DFT results

- Ca1 Cl4 Ge1 (C2/m, no. 12): r2SCAN-L calculated smallest direct gap 3.299 eV